Q: What does HSE give for Cd$_2$SeTe (P3m1)?
A: The theoretical maximum gap around the Fermi energy is 1.183 eV and the theoretical HOMO-LUMO energy gap ΔE$_{HL}$ is 1.183 eV.

Q: What does LDA give for a (010)-oriented surface of AlCuAg$_2$ (Cm) (5.9 Å thick) (remark: doubtful: it includes the strain energy of another functional's geometry)?
A: The surface energy γ is 1.65 J/m².

Task: estimate the r²SCAN result for a neutral missing Th atom in Th$_2$N$_2$Se (I4/mmm) (25-atom supercell).
Answer: average outward relaxation of the first-neighbor shell around the defect 0.097 Å and largest atomic shift in the host crystal 0.182 Å

Q: What does PBEsol+D3(BJ) give for SnSiO4 (P-421m)?
A: The theoretical smallest valence-to-conduction band gap at the same k-point is 2.006 eV.

Task: estimate the r2SCAN+D3(BJ) result for a sheet of ScInSe3 (P3m1) (1 layer).
Answer: theoretical smallest valence-to-conduction band gap at the same k-point 1.177 eV

Q: What does GGA-PBEsol give for a neutral Ga-on-Ge antisite in V6GaGe (Pm-3) (32-atom cell)?
A: The total magnetic moment per cell is 4.266 μB and the largest single-site spin moment (m$_{max}$) is 0.151 μB.

Q: What does r²SCAN give for a C substitutional on P in NaCl-type InP (1 out of 16) (remark: doubtful: it includes the strain energy of another functional's geometry)?
A: The substitution energy is 3.28 eV.

Q: What does GGA-PBE give for Sn substituting for Si in MgSiO3 (R32) (1 in 8)?
A: The substitution energy is 3.36 eV.

Q: What does GGA-PBEsol give for a N substitutional on O (site 7 of 9) in YLaO$_3$ (P3m1) (doped with 3.7% nitrogen)?
A: The length of lattice vector a is 3.787 Å, the unit cell dimension c is 17.70 Å, the mean distance between the dopant and its 4 nearest neighbours is 2.306 Å and the volume change per atom is 0.153 %.

Task: estimate the GGA-PBEsol result for HgZnS$_2$ (P-4m2).
Answer: atomic volume 22.1 Å³/atom

Task: estimate the rev-vdW-DF2 result for a neutral missing Mo atom in MoZrSe$_2$Te$_2$ (Pm) (24-atom supercell, referenced to the pure elements).
Answer: formation energy 3.25 eV

Q: What does GGA-PBEsol give for an ultrathin sheet of Ga$_8$Se$_5$TeS$_2$ (remark: doubtful)?
A: The EA is 3.75 eV.